Computed values

Task: estimate the DFT-HSE06 result for AgPS in Pnma (at 1.5 GPa).
Answer: lattice constant a 11.94 Å, lattice constant b 3.497 Å, lattice constant c 5.869 Å, density 4.634 g/cm³, mean distance to the nearest neighbour 2.176 Å and shortest distance from P to its first shell of neighbours 2.053 Å

Task: estimate the DFT (LDA) result for CrCu5 in Cmmm, No. 65.
Answer: formation energy 0.22 eV per atom

Q: What does DFT-HSE06 give for MgNi6Ga in P4/mmm?
A: The magnetic moment is 0.32 μB per atom.

Task: estimate the BEEF-vdW result for CoPt6In in P4/mmm, No. 123 (remark: not the ground state).
Answer: density of states within about 0.2 eV of the Fermi level 1.091 states/eV per atom, spin polarisation near the Fermi level -17.92 %, largest spin moment on one atom 2.143 μB, magnetocrystalline anisotropy (positive for an easy axis) 0.285 meV/atom, magnetocrystalline anisotropy per volume (positive for an easy axis) 2.862 MJ/m³ and orbital moment of the most magnetic element 0.028 μB

Q: What does DFT-r2SCAN give for Ti4AgAl5 in P4/mmm?
A: The lattice constant a is 2.838 Å, the lattice constant c is 19.98 Å, the density is 4.481 g/cm³ and the mean distance to the nearest neighbour is 2.819 Å.

Q: What does DFT-r2SCAN give for Ag3AlF8 in C222, No. 21 (uniaxial strain ε = -2% along [100])?
A: The longest distance from F to its first shell of neighbours is 2.099 Å and the mean transverse strain is 0.615 %.

Task: estimate the PET-OMAD-S (machine-learned potential) result for SrIr2Si2 in I4/mmm, No. 139.
Answer: lowest optical phonon at the zone centre (negative if imaginary) 130.1 cm⁻¹

Q: What does DFT (LDA) give for BiPOS2 in P4/nmm, No. 129?
A: The formation energy is -0.69 eV per atom.

Task: estimate the r²SCAN+D3(BJ) result for In3Al2AsSb4 in Imm2, No. 44.
Answer: electron effective mass 0.06 electron masses

Task: estimate the DFT-HSE06 result for Cr4AlGa in P4/nmm, No. 129 (remark: doubtful: a missing or small moment may come from starting with too little spin, or none).
Answer: formation energy 0.59 eV per atom

Q: What does rVV10 give for C4H5BrClN3 in P-1, No. 2 (remark: without LO-TO splitting)?
A: The highest zone-center phonon is 3389 cm⁻¹.

Task: estimate the CHGNet 0.3.0 (machine-learned potential) result for HfRh3B in Pm-3m, No. 221 (at the lattice parameters of LaRh3B).
Answer: elastic constant C11 186.8 GPa, elastic constant C12 126.9 GPa and elastic constant C44 -2.51 GPa

Task: estimate the r²SCAN-L result for IrNiGe2Si2 in R-3m, No. 166 (remark: doubtful: it includes the strain energy of another functional's geometry).
Answer: formation energy -0.15 eV per atom

Q: What does DFT-r2SCAN give for Mg2LuSbO6 in C2/m, No. 12?
A: The onset of strong absorption (10 per μm) is 5.015 eV, the reflectance at 589 nm is 9.972 %, the refractive index at 589 nm is 1.923, the extinction coefficient at 589 nm is 0.000, the refractive index at 193 nm is 2.144 and the extinction coefficient at 193 nm is 0.322.

Task: estimate the MACE-MPA-0 (machine-learned potential) result for Ni7Cd in Fm-3m, No. 225.
Answer: volume 12.0 Å³ per atom

Q: What does optB88-vdW give for CuSn in I4/mmm, No. 139?
A: The density of states within about 0.2 eV of the Fermi level is 0.355 states/eV per atom and the mean Fermi velocity is 10.24 10⁵ m/s.

Q: What does DFT-PBEsol give for Pt5AgP in P4/mmm, No. 123?
A: The density of states within about 0.2 eV of the Fermi level is 0.768 states/eV per atom, the shear modulus (Hill average) is 64.08 GPa, the Young's modulus (Hill average) is 176.4 GPa, the elastic constant C11 is 302.9 GPa, the elastic constant C12 is 234.2 GPa and the elastic constant C13 is 185.7 GPa.

Task: estimate the MS1 result for Nb3Ru5Co4 in Pmmm, No. 47.
Answer: volume 13.2 Å³ per atom

Task: estimate the N12-SX result for Sr5N2Se2 in C2/m, No. 12 (at p = 6 GPa).
Answer: theoretical band gap 1.71 eV

Q: What does MS-PBEl give for AgRa2ReO6 in Fm-3m, No. 225?
A: The formation energy is -1.82 eV per atom.

Q: What does BLYP give for CrRu2MoN4 in P3m1?
A: The theoretical band gap is 0.00 eV.

Q: What does DFT-r2SCAN give for cubic cesium lead trifluoride in Pm-3m, No. 221?
A: The hole mass (harmonic mean over directions) is 0.358 m_e.

Q: What does DFT-PBEsol give for In3Ga3AsSb5 in Pmm2, No. 25?
A: The volume is 24.2 Å³ per atom.

Task: estimate the AM05 result for La2Pt4GaAl3 in P-4m2.
Answer: volume 19.0 Å³ per atom

Q: What does BEEF-vdW give for LaAu2 in Cmmm?
A: The volume is 25.2 Å³ per atom.

Q: What does WC give for Sn3PtS7Te in R3m, No. 160 (remark: doubtful: it includes the strain energy of another functional's geometry)?
A: The formation energy is -0.38 eV per atom.

Q: What does DFT-r2SCAN give for CaAgCl4 in I4/mcm?
A: The volume is 24.3 Å³ per atom.

Task: estimate the DFT-r2SCAN result for SiO2 in P6222 (+1.6% uniaxial strain along [0001]).
Answer: mean transverse strain -0.663 %

Task: estimate the DFT-HSE06 result for CuMo8 in I4/mmm.
Answer: formation energy 0.19 eV per atom

Task: estimate the rev-vdW-DF2 result for Zr2TiS2Se4 in P-3m1.
Answer: volume 22.9 Å³ per atom

Q: What does DFT-r2SCAN give for Ni2CuAl5 in Imm2 (on the lattice of Ni2AgAl5)?
A: The density of states within about 0.2 eV of the Fermi level is 0.402 states/eV per atom.

Task: estimate the MVS result for La2YIn3S6 in C2/m, No. 12.
Answer: hole mass (harmonic mean over directions) 0.375 m_e